| formula | space group | case | theory | remark | result |
|---|---|---|---|---|---|
| InSiTe3 | P-31m | I on Te's site | DD-RSH-CAM | further charges may be stable | transition level above valence band (+1/0) 1.03 eV; transition level below conduction band (+1/0) 0.02 eV |
| SiS2 | P21/c, No. 14 | phosphorus-for-silicon substitution (P_Si) | HSE06 | - | transition level above valence band (+1/0) 2.56 eV; transition level below conduction band (+1/0) 1.52 eV; transition level above valence band (0/-1) 2.64 eV; transition level below conduction band (0/-1) 1.44 eV |